Computed values

formula; symmetry; system; experiment; theory; remark; result
cubic GaNi2Hf; Fm-3m; lattice fixed to that of TiNi2Ga; -; HSEsol; -; "DOS spin polarization near EF -0.32 %; maximum local spin moment 0.172 Bohr magnetons"
cubic AgNi7; Fm-3m; -; -; r2SCAN-L; -; "DOS spin polarization near EF -76.77 %; maximum local spin moment 0.671 Bohr magnetons"
Au2CrO2; P-3m1; -1% biaxial strain in the (0001) plane; -; AM05; -; "DOS spin polarization near EF 85.63 %; maximum local spin moment 2.157 Bohr magnetons"
cubic SnCuAgTi; F-43m; lattice fixed to that of TiRhCuSn; -; r²SCAN; -; DOS spin polarization near EF 26.25 %
TiSTe; P-6m2; on the lattice of MoSTe; -; r2SCAN+rVV10; doubtful; "DOS spin polarization near EF 52.79 %; maximum local spin moment 0.757 Bohr magnetons"
tetragonal Pt2PdFe; P4/mmm; +1.5% [110] uniaxial strain; -; GGA-PBEsol; doubtful; DOS spin polarization near EF -42.73 %
tetragonal Al3Rh2Mn; P4/mmm; +3% (110) biaxial strain; -; HSE; doubtful: the cells may be in different spin or electronic states, so their differences needn't come from the stated change; "DOS spin polarization near EF -29.96 %; maximum local spin moment 4.057 Bohr magnetons; strain-induced change in total energy 12.46 meV atom⁻¹; mean in-plane stress σ∥ (positive = tensile) 4.360 GPa"
hexagonal MnHfGe; P-62m; -; -; GGA-PBEsol; doubtful: two programs disagree under PBEsol; "DOS spin polarization near EF -21.40 %; maximum local spin moment 2.264 Bohr magnetons"
tetragonal IrSc4Mg3; P4/mmm; -; -; r²SCAN; -; DOS spin polarization near EF 9.22 %
cubic Pd7Co; Fm-3m; -; -; GGA-PBEsol; -; "DOS spin polarization near EF -45.55 %; G_Hill 70.58 GPa; Young's modulus (Voigt–Reuss–Hill average) 189.9 GPa; elastic stiffness constant C11 260.6 GPa; elastic stiffness constant C12 176.7 GPa; elastic stiffness constant C44 99.99 GPa"
cubic CoBa2SbO6; Fm-3m; -; -; r²SCAN; not the ground state; "DOS spin polarization near EF -99.99 %; maximum local spin moment 3.009 Bohr magnetons"
IrRh5Ni3; P31m; -; -; r²SCAN; -; "DOS spin polarization near EF -8.28 %; maximum local spin moment 0.825 Bohr magnetons"
Eu2SeTe; Pmmn; -; -; GGA-PBEsol; -; "DOS spin polarization near EF 95.29 %; G_Hill 30.49 GPa; Young's modulus (Voigt–Reuss–Hill average) 74.41 GPa; maximum local spin moment 6.815 Bohr magnetons; Poisson's ratio (Voigt–Reuss–Hill average) 0.220; polycrystalline longitudinal sound velocity 3.444 km s⁻¹"
tetragonal Fe2Pb2OS2F2; I4/mmm; at p = 2 GPa; -; GGA-PBEsol; doubtful: two programs disagree under PBEsol; DOS spin polarization near EF -22.73 %
orthorhombic Al3Ni2Pt2Co4Si; Fmm2; -; -; GGA-PBEsol; doubtful; DOS spin polarization near EF -29.93 %
orthorhombic PdFeMn2; Pmm2; at p = 4 GPa; -; r²SCAN; -; "DOS spin polarization near EF -49.79 %; maximum local spin moment 3.926 Bohr magnetons"
hexagonal CoGe2; P-62m; -; -; r2SCAN+rVV10; doubtful; DOS spin polarization near EF -43.84 %
HfTa2MoO6; R3; -; -; r²SCAN; -; DOS spin polarization near EF 42.08 %
Mn2Ru4Al3In3; I4/mmm; on the lattice of Mn2Fe4Al3In3; -; r²SCAN; -; DOS spin polarization near EF -36.09 %
MgFeF6; R-3; -; -; r²SCAN; -; "DOS spin polarization near EF 100 %; maximum local spin moment 3.390 Bohr magnetons"
tetragonal Mn2CoFe3; P4/mmm; at p = 2.5 GPa; -; GGA-PBEsol; doubtful; "DOS spin polarization near EF -13.52 %; maximum local spin moment 1.544 Bohr magnetons"
rhombohedral CuCaF6; R-3; -; -; r²SCAN; -; "DOS spin polarization near EF 100 %; maximum local spin moment 0.658 Bohr magnetons"
tetragonal Fe2ErSi2; I4/mmm; -2% (001) biaxial strain; -; WC; -; "DOS spin polarization near EF -70.11 %; maximum local spin moment 2.565 Bohr magnetons"
orthorhombic Ag2TiSc; Pmma; -; -; GGA-PBEsol; -; DOS spin polarization near EF 19.01 %
half-Heusler NbCoSb; -; lattice fixed to that of CoZnSb; -; HSE; -; "DOS spin polarization near EF 97.40 %; maximum local spin moment 0.873 Bohr magnetons"
cubic GaMn3N; Pm-3m; -; ordered moment 2.34 μB (cubic, for Mn, 4.2 K); GGA-PBEsol; -; "DOS spin polarization near EF -29.05 %; maximum local spin moment 0.897 Bohr magnetons"
monoclinic VHfCa2N4; P2/m; lattice fixed to that of Ca2HfTaN4; -; GGA-PBEsol; -; "DOS spin polarization near EF 52.25 %; maximum local spin moment 0.474 Bohr magnetons"
tetragonal Cu8Ni2IrCo; I4/mmm; -; -; LDA; doubtful; DOS spin polarization near EF -20.94 %
monoclinic NiPdAg3; P2/m; -; -; HSE; doubtful; "DOS spin polarization near EF -7.50 %; enthalpy of mixing ΔH_mix from the R-3m end members Pd4Ni and Ag4Ni -4.790 meV atom⁻¹"
cubic AuCuV6; Pm-3; -; -; r2SCAN+rVV10; -; "DOS spin polarization near EF 32.42 %; maximum local spin moment 0.358 Bohr magnetons"
LiInMn2Sn2; Imma; -; -; r²SCAN; doubtful; DOS spin polarization near EF -13.16 %
rhombohedral VMgCl6; R-3; lattice fixed to that of MgCrCl6; -; r²SCAN; -; "DOS spin polarization near EF 100 %; maximum local spin moment 1.139 Bohr magnetons"